Calculated properties

Within DFT-LDA, In(Ge) (site 2 of 3) in Ge₅Te₆ (space group No. 12) (1 in 15) (remark: doubtful: it includes the strain energy of another functional's geometry) is found to have an energy of substitution of -0.55 eV.
Within MACE-MPA-0 (machine-learned potential), V(Ag)⁰ (16-fold site) in Ag₅Sr (space group No. 216) (24-atom cell, Ag-rich) is found to have a defect formation enthalpy ΔH_f of 0.61 eV.
Within r²SCAN, the (101) surface of Pd2Cu (space group I4/mmm) (13.2 Å film) is found to have an average nearest-neighbour interatomic distance of 2.589 Å, a slab thickness d between the centres of the outermost atoms of 12.22 Å and a minimum interatomic distance of 2.546 Å.
Within HSE, a (010)-oriented surface of Sn₃Ge₂Si (space group No. 8) (6.4 Å film, hydrogen-capped) is found to have a computed smallest direct gap of 2.184 eV.
An isolated sheet of ZrHf₄S₅Se₅ (space group No. 8) (2 layers) was studied in vdW-DF-C09 (remark: doubtful), where its conduction band minimum below the vacuum level equals 5.12 eV.
Within HSE, V(B)⁰ (site 1 of 2) in YBa₂B₂O₆Cl (space group No. 11) (48-atom cell, from the pure elements) (remark: doubtful: it includes the strain energy of another functional's geometry) is found to have a defect formation enthalpy ΔH_f of 9.64 eV.
Within GGA-PBEsol, Va(O)⁰ (next to 1 Al and 2 V) in VAlO₄ (space group No. 13) (24-atom cell, from the pure elements) is found to have a defect formation enthalpy ΔH_f of 3.98 eV.
CuAu₆ (space group No. 139) was studied in GGA-PBEsol, where its Voigt-Reuss-Hill Poisson ratio ν_VRH equals 0.421, its polycrystalline P-wave velocity equals 3.425 km/s, its polycrystalline transverse sound velocity equals 1.267 km/s and its Debye temperature derived from elastic moduli equals 169.2 K.
Within rev-vdW-DF2, vanadium incorporated on the Al sublattice in C11b AlCr₂ (space group No. 139) (1 in 9) is found to have a DOS near E_F (about ±0.4 eV) of 0.764 states/eV per atom.
Within HSE, Pt(Cu) (next to 4 Al, 1 Cu and 3 Ni) in Al₂Cu₃Ni₃ (space group No. 160) (1 in 12) (remark: doubtful: it includes the strain energy of another functional's geometry) is found to have an energy of substitution of -1.19 eV.
Within HSE, Ge(In) (site 3 of 3) in GaIn₈Ca₂ (space group No. 65) (1 in 24) is found to have an energy of substitution of 0.46 eV.
Ag substituting for Ta in TaSi2 (space group P3212) (1 in 9) was studied in PET-OMAD-S (machine-learned potential), where its energy of substitution equals 3.81 eV.
Within GGA-PBEsol, Tl(Al) (12-fold site) in Al₈Mn₄Sc (space group No. 12) (1 in 16) is found to have a DOS near E_F (about ±0.4 eV) of 0.708 states/eV per atom.
Nb₃ON₂ (space group No. 123) was studied in GGA-PBEsol (remark: doubtful: the cell and its end members may not have kept one structure), where its energy of mixing ΔE_mix (reference states: NbO and NbN, both in space group Pm3̄m) equals -83.89 meV atom⁻¹.
A (100)-oriented surface of In₂Ag₆Au₃ (space group No. 12) (8.7 Å film) was studied in r²SCAN, where its average nearest-neighbour interatomic distance equals 2.829 Å, its slab thickness d between the centres of the outermost atoms equals 7.833 Å and its minimum interatomic distance equals 2.769 Å.
A (110)-oriented surface of CuFe₄Hf₅ (space group No. 123) (8.7 Å film) was studied in HISS, where its DOS near E_F (about ±0.2 eV) equals 0.395 states/eV per atom and its highest spin magnetic moment among all atomic sites equals 2.671 μ_B.